Crystal & Space group & System & Theory & Remark & Result \\
\hline
wurtzite GaN & P63mc & vacancy of N, charge +2, spin 1/2, about C3v symmetry, nucleus: Ga with 4 N at 1.94 to 1.95 Å, 3.25 Å from the atom with the most spin & DD-PBE0 on HSE06 geometries & this charge is never the stable one & ⁶⁹Ga quadrupolar coupling constant C$_Q$ -4.77 MHz; Voronoi atomic spin population ρ 0.003 electrons \\
β-gallium oxide & - & Ge$_\text{Ga}$–Vac$_\text{Ga}$ complex, charge -1, spin 1/2, on the Ga site with 4 O at a mean 1.84 Å and the Ga site with 4 O at a mean 1.84 Å, about Cs symmetry, nucleus: Ga with 4 O at 1.83 to 1.87 Å, 4.14 Å from the atom with the most spin, mean of 2 alike & r2SCAN on HSE06 geometries & this charge is never the stable one; the sign means little, as η is near 1 & ⁶⁹Ga quadrupolar coupling constant C$_Q$ 15.7 MHz \\
InGaZnO$_4$ (IGZO) & P2/m, no. 10 & Mn$_\text{Ga}$ defect, Ga and Zn ordered in rows, charge +1, spin 3/2, about Cs symmetry, nucleus: Ga with 4 O at 1.88 to 1.90 Å, 3.15 Å from the atom with the most spin & PBEsol on HSE06 geometries & - & ⁶⁹Ga quadrupolar coupling constant C$_Q$ -7.97 MHz; Voronoi atomic spin population ρ 0.007 electrons \\